When the reaction Zr(acac)3* + F* → Zr vacancy + ZrF(acac)3(g) at a top Zr atom (originally bonded to 6 F; already out on the surface, 6.4 Å from its lattice site) on fluorinated monoclinic ZrO2(-111), with 18.0 F per nm² (in a rebuilt form of the surface, 1.33 nm² cell) is calculated with r2SCAN+rVV10 (remark: not checked against measurements; crowded by its periodic images; the surface has many rebuilt forms, and lower ones may exist; the surface is metastable, as it has a lower form), the energy change on desorption of the etch product is 3.99 eV.